Within DFT (LDA), Ge substituting for Si (next to 4 Co) in Co3NiSi8 [Pmmm] (1 in 16) (remark: doubtful: it includes the strain energy of another functional's geometry) is found to have a ΔE_sub of 0.76 eV. P replacing Se (next to 3 Mo) in MoWSe₄ [#187] (doped at 1 in 16, biaxially strained by -1.6% in the (0001) plane) was studied in PBE+D3(BJ), where its ΔE_sub equals 1.19 eV. Within r2SCAN+rVV10, Ge substituting for Si in MnP-type NiSi [Pnma] (1 in 16) (remark: doubtful: it includes the strain energy of another functional's geometry) is found to have a ΔE_sub of 0.50 eV. Sb replacing Si (site 5 of 5) in NiPt₄Mo₂Si₅ [#6] (1 in every 10 substituted) was studied in PET-OMAD-S (machine-learned potential), where its ΔE_sub equals 0.84 eV.